DFT results

Q: What does HSE give for ordered CdAs1.25P0.75 (space group #1)?
A: The alloy formation enthalpy from the Pna21 parent compounds CdP2 and CdAs2 is 21.09 meV per atom.

Task: estimate the r²SCAN result for Sc2HfZn6 (space group P6/mmm).
Answer: ΔEf -0.36 eV/atom

Q: What does GGA-PBEsol give for a gallium dopant on a mercury site (site 3 of 3) in Hg3Zn3SeTe5 (space group #6) (sublattice concentration 1/6) (remark: doubtful)?
A: The energy of substitution is 0.29 eV.

Q: What does AM05 give for ordered Sr0.5Ca0.5RuPb2O6 (space group #2)?
A: The computed bandgap is 0.00 eV.